NaNbO3 (sodium niobate) (Amm2, No. 38), uniaxial [010] strain of -3%
functional: DFT-PBE
remark: doubtful
direction-averaged hole mass m_h (harmonic mean): 1.603 m₀

CdBe4S3Se2 (R3m, No. 160)
functional: DFT-r2SCAN
electron band mass: 0.50 m₀

Cu2AlGaO4 (copper aluminum gallium oxide) (P-3m1, No. 164)
functional: MACE-MPA-0 (machine-learned potential)
average volume per atom: 10.9 Å3/atom

GaVCGe (R3m, No. 160)
functional: SevenNet-l3i5 (machine-learned potential)
remark: doubtful: it relaxed to a cell whose proportions differ from the given one's by over 8%
formation energy per atom: 0.42 eV/atom

TiTa2NbN4 (titanium tantalum niobium nitride) (P2/m, No. 10)
functional: DFT-r2SCAN
cell parameter a: 5.333 Å
lattice parameter b: 3.083 Å
c: 5.379 Å
density ρ: 11.11 g/cm3
mean NN distance: 2.169 Å
lattice angle β of the conventional cell: 109.3 deg

Ca3AsBi (Pm-3m)
functional: PET-OMat-S (machine-learned potential)
wavenumber of the lowest-lying optical phonon at the Brillouin zone centre (negative if imaginary): -34.53 cm^-1

Li2F (lithium fluoride) (P-3m1, No. 164), uniaxial ε_[11-20] = +1.6%, ε_⊥ = 0
functional: SCAN
remark: doubtful
N(E) within ~0.2 eV of E_F: 0.124 states/eV per atom

WMo2 (Fmmm), +3.6% shear strain between [100] and [001]
functional: DFT-PBEsol
N(E) within ~0.2 eV of E_F: 0.573 states/eV per atom
⟨v_F⟩: 7.275 10⁵ m/s
strain-induced change in total energy: 7.707 meV/atom
shear stress τ: 4.438 GPa

MgO2 (magnesium peroxide) (I4_1/amd, No. 141)
functional: RPBE
N(E) within ~0.2 eV of E_F: 1.873 states/eV per atom
energy relative to the Pa-3 phase: 826.5 meV/atom

Pb2ZrHfO6 (lead zirconium hafnium oxide) (P4/mmm, No. 123)
functional: SevenNet-0 (machine-learned potential)
average volume per atom: 14.6 Å3/atom

PtSeTe (P3m1, No. 156), P3m1-ordered, unlike-pair fraction 75%
functional: optB88-vdW
remark: doubtful: it includes the strain energy of another functional's geometry
configurational energy relative to the ordered P-3m1 structure containing 50% unlike pairs: -6.069 meV/atom

Sr2HfTiO6 (Amm2)
functional: DFT-PBE
density ρ: 6.101 g/cm3
mean NN distance: 2.086 Å
cell parameter a: 8.011 Å
lattice parameter b: 5.784 Å